the gas-phase ion-pair formation e⁻ + Ru(EtCp)Me(CO) → Ru(EtCp)Me⁻ + CO⁺ + e⁻ was studied in ωB97M-V//ωB97X-D3(BJ) (remark: not checked against measurements; a ground state's spin is unsure), where its thermochemical reaction threshold ΔE(0 K) equals 15.61 eV.
Within B2GP-PLYP-D3(BJ)//ωB97X-D3(BJ), the gas-phase dissociative ionization e⁻ + SiH(vinyl) → SiH + C2H3⁺ + 2 e⁻ (remark: not checked against measurements) is found to have a thermochemical reaction threshold ΔE(0 K) of 12.17 eV.
Within ωB97M-V//ωB97X-D3(BJ), the gas-phase dissociative ionization e⁻ + ZrCl3(NHtBu) → ZrCl3 + NHtBu⁺ (rearranged) + 2 e⁻ (remark: not checked against measurements) is found to have a thermochemical reaction threshold ΔE(0 K) of 9.06 eV.
Within ωB97M-V//ωB97X-D3(BJ), the reaction AsCl<sub>2</sub>Br(g) + e⁻ → AsClBr(g) + Cl⁻(g) (remark: not checked against measurements) is found to have a thermochemical reaction threshold ΔE(0 K) of -0.47 eV.